First-principles data

Ta/Ru(0001) (single adatom, 3% biaxial compression) | transition-state theory on r²SCAN+rVV10 (remark: not checked against measurements) | k_hop per path along the easiest direction (T = 25 °C) 3600 s⁻¹ | k_hop per path along the easiest direction (T = 100 °C) 210000 s⁻¹ | k_hop per path along the easiest direction (T = 250 °C) 2.1e+07 s⁻¹ | k_hop per path along the easiest direction (T = 400 °C) 2.8e+08 s⁻¹